DFT results

* ZrNbFe2Ir2Ga2 in P-4m2: MACE-MPA-0 (machine-learned potential) (remark: without LO-TO splitting) ω_max(Γ) 212 cm⁻¹